Simulation summary

Compound	Symmetry	Case	Theory	Remark	Result
MgCd2WN4	I-42m	-	GGA-PBEsol	-	softest optical mode frequency at q = 0 (negative if unstable) 111.1 cm^-1; orientationally averaged electronic relative permittivity εr,∞ 6.466; mean κ_lat (T = 300 K) 16.35 W m-1 K-1; basal-plane (⊥ c) lattice thermal conductivity at T = 300 K 16.96 W m-1 K-1; phonon thermal conductivity along the c-axis at 300 K 15.12 W m-1 K-1; mean phonon thermal conductivity κph at 300 K, excluding phonon-isotope scattering 17.01 W m-1 K-1
Pb2Zn3S2Se3	R3m, No. 160	-	DFT-LDA	-	harmonic mean of the directional hole effective masses 0.521 m_e
Ag3H2F	I4/mmm, No. 139	-	SevenNet-0 (machine-learned potential)	-	softest optical mode frequency at q = 0 (negative if unstable) -419.4 cm^-1
MgGa2TiO6	R3, No. 146	with the lattice vectors of MgAl2TiO6	r2SCAN meta-GGA	without LO-TO splitting	highest phonon wavenumber at q = 0 (without LO–TO splitting) 766 cm^-1